{"compound": "barysilite-type Pb₃Si₂O₇", "method": "DFT (PBEsol)", "remark": "without LO-TO splitting", "maximum zone-center phonon frequency (no LO-TO splitting) [1/cm]": 953}
{"compound": "As₄SSe₅", "space_group": "C2/m", "method": "PET-OMat-S (machine-learned potential)", "remark": "without LO-TO splitting", "maximum zone-center phonon frequency (no LO-TO splitting) [1/cm]": 252}
{"compound": "In₃GeBi", "space_group": "P2₁/m", "method": "MACE-MPA-0 (machine-learned potential)", "remark": "without LO-TO splitting", "maximum zone-center phonon frequency (no LO-TO splitting) [1/cm]": 134}
{"compound": "K3RhClF5", "space_group": "Cm", "method": "PET-MAD-S 1.6 (machine-learned potential)", "remark": "without LO-TO splitting", "maximum zone-center phonon frequency (no LO-TO splitting) [1/cm]": 513}